Computed values

Q: What does HSE06 ΔSCF on r²SCAN+rVV10 geometries give for a C atom (in a molecule with no bond to the surface; bonded to O and 2 C; one of 2 alike) of intact adsorbed hexafluoroacetylacetone (enol) on am-SiO2 with a surface OH concentration of 4.1 per nm² (adsorbed at an areal density of 0.69/nm²) (remark: not checked against measurements; one small patch, and a learned potential made the glass; the surface is metastable, as it has a lower form)?
A: The core-level C 1s binding-energy shift (relative to C bonded to O and 2 C in gaseous Hhfac, a mean over 2 such atoms) is -0.72 eV.

Q: What does PBEsol ΔSCF on r²SCAN+rVV10 geometries give for a C atom (bonded to H and 2 C; one of 4 alike) of intact adsorbed benzotriazole on bare monoclinic HfO2(-111) (coverage 0.76 per nm²) (remark: not checked against measurements; at best metastable, as a reacted form is lower; less sure, as electrons probably drifted into a level that the hole pulls down)?
A: The core-level C 1s binding-energy shift (relative to C bonded to H and 2 C in gaseous benzotriazole, a mean over 4 such atoms) is 0.19 eV.